Simulation summary

compound	space group	case	method	remark	surface energy [J/m2]
Ca5ZnPb3	P63/mcm	(11-20) surface, 9.4 Å film	GGA-PBEsol	-	0.84
SrNiSi	P213	(001) surface, 9.4 Å film	LDA	doubtful: it includes the strain energy of another functional's geometry	1.48